Within PBEsol on rescaled r2SCAN geometries, the defect pair of interstitial nitrogen and off-center fluorine substituting for ruthenium in hexagonal Ru [No. 194] (supercell, N_sites = 96) (remark: not checked against measurements; may include binding to the vacancy beside F; the interaction reaches far, so further shells and periodic images may matter) is found to have a maximum binding energy among the configurations examined (attraction positive) of 1.302 eV.
Within PBEsol on rescaled r2SCAN geometries, the substitutional-interstitial Si-C pair (Si on the Mo site) in cubic Mo [No. 229] (cell with 108 lattice sites, defect–defect distance 3.54 Å, 2 bridging host atoms, C 6-fold coordinated to Mo) (remark: not checked against measurements; the interaction reaches far, so further shells and periodic images may matter) is found to have an E_bind (> 0 attractive, < 0 repulsive) of 0.102 eV.
Within r2SCAN meta-GGA, the Zr_Cu–F_Cu defect pair in cubic Cu [No. 225] (supercell, N_sites = 108) (remark: this method missed its lab check on indium's pairs in Cu and Ag; the interaction reaches far, so further shells and periodic images may matter) is found to have a maximum binding energy among the configurations examined (attraction positive) of 0.987 eV.